{"formula": "amorphous gallium zinc oxide with an atomic Ga:Zn ratio of 1:5", "case": "O atom (neighbours Zn at 1.89 Å (which has 4 O), Ga at 1.90 Å (5 O), Zn at 1.94 Å (4 O); 3.5 Å from the defect) at an O vacancy (charge 0; the missing O was bonded to 1 Ga and 3 Zn; nearest metals Zn at 1.6 Å, Ga at 1.6 Å, Zn at 2.4 Å, Zn at 2.4 Å and Ga at 3.2 Å)", "xc": "HSE06 on r2SCAN geometries", "remark": "such values missed their lab check; a learned potential made the glass", "quadrupole coupling C_Q of ¹⁷O [MHz]": 3.85, "field-gradient asymmetry η": 0.35}
{"formula": "amorphous indium gallium zinc oxide with an atomic ratio of In:Ga:Zn = 2:3:1", "case": "O atom (bonded to 3 In and 1 Zn; 2.65 Å from the defect) at an O vacancy holding one H (charge -1; as H on metal; the missing O was bonded to 3 In and 1 Ga; nearest metals Ga at 2.0 Å, In at 2.3 Å, In at 2.3 Å, In at 2.4 Å and Ga at 2.8 Å)", "xc": "r2SCAN", "remark": "such values missed their lab check; a learned potential made the glass; it may ionize in a larger cell; metals trap two of the electrons, and in HSE06 such forms are almost never as stable as charge +1; includes a lasting rearrangement of the glass", "quadrupole coupling C_Q of ¹⁷O [MHz]": -3.90, "field-gradient asymmetry η": 0.19}
{"formula": "amorphous gallium zinc oxide with an atomic Ga:Zn ratio of 1:2", "case": "O atom (bonded to 3 Ga; 3.47 Å from the defect) at an O vacancy (charge +2; the missing O was bonded to 1 Ga and 2 Zn; nearest metals Zn at 1.7 Å, Ga at 2.6 Å, Zn at 3.1 Å, Zn at 3.2 Å and Ga at 3.3 Å)", "xc": "LAK on r2SCAN geometries", "remark": "such values missed their lab check; a learned potential made the glass", "quadrupole coupling C_Q of ¹⁷O [MHz]": 5.41}
{"formula": "low-density a-InGaZnO4 model with ρ = 4.75 g·cm⁻³", "case": "O atom (bonded to 2 In and 2 Zn; 3.93 Å from the defect) at an O vacancy (charge +2; the missing O was bonded to 2 In and 1 Ga; nearest metals Ga at 2.1 Å, In at 2.3 Å, In at 3.2 Å, In at 3.2 Å and Zn at 4.0 Å)", "xc": "HSE06 on r2SCAN geometries", "remark": "such values missed their lab check; a learned potential made the glass; includes a lasting rearrangement of the glass", "quadrupole coupling C_Q of ¹⁷O [MHz]": 2.20}
{"formula": "amorphous indium zinc oxide with an atomic In:Zn ratio of 5:1", "case": "O atom (bonded to 4 In at 2.07 to 2.33 Å), defect-free, melt-quenched sample 7", "xc": "HSE06 on r2SCAN geometries", "remark": "such values missed their lab check; a learned potential made the glass", "quadrupole coupling C_Q of ¹⁷O [MHz]": -3.65}
{"formula": "amorphous-phase Ga2O3", "case": "O atom (bonded to 3 Ga; 2.61 Å from the defect) at an O vacancy holding one H (charge -1; as H on metal; the missing O was bonded to 3 Ga; nearest metals Ga at 1.7 Å, Ga at 1.7 Å, Ga at 2.0 Å, Ga at 3.3 Å and Ga at 3.3 Å)", "xc": "HSE06 on r2SCAN geometries", "remark": "such values missed their lab check; a learned potential made the glass; metals trap two of the electrons", "quadrupole coupling C_Q of ¹⁷O [MHz]": -4.99}
{"formula": "amorphous In-Zn oxide (In:Zn = 2:1)", "case": "O atom (of a hydroxyl; neighbours Zn at 2.08 Å (which has 5 O), In at 2.17 Å (6 O), In at 2.32 Å (6 O); H at 0.981 Å; 0.98 Å from the defect) at interstitial H (charge -1; as a hydroxyl; nearest metals In at 2.2 Å, In at 2.5 Å, Zn at 2.5 Å, In at 2.9 Å and Zn at 3.2 Å)", "xc": "r2SCAN", "remark": "such values missed their lab check; a learned potential made the glass; it may ionize in a larger cell; metals trap two of the electrons, and in HSE06 such forms are almost never as stable as charge +1", "quadrupole coupling C_Q of ¹⁷O [MHz]": -6.07, "field-gradient asymmetry η": 0.50}
{"formula": "amorphous indium gallium oxide with an atomic In:Ga ratio of 3:1", "case": "O atom (bonded to 3 In at 2.08 to 2.26 Å), defect-free, melt-quenched sample 8", "xc": "r2SCAN", "remark": "such values missed their lab check; a learned potential made the glass", "quadrupole coupling C_Q of ¹⁷O [MHz]": 4.54, "field-gradient asymmetry η": 0.66}